{"formula": "InGaZnO4 with an amorphous structure", "case": "O atom (bonded to 4 Zn; 3.64 Å from the defect) at interstitial H (charge +1; as a hydroxyl; nearest metals Zn at 2.3 Å, Zn at 2.5 Å, In at 2.5 Å, In at 2.6 Å and In at 2.8 Å)", "xc": "r²SCAN", "remark": "not checked against measurements; a learned potential made the glass; without the cell's charged background, about 0.2 eV higher per unit of positive charge; with the core hole its sign may differ", "initial-state O 1s binding energy relative to the average for oxygen in the defect-free film [eV]": 0.12, "O 1s BE shift (initial state only, same atom, defective minus pristine) [eV]": 0.37}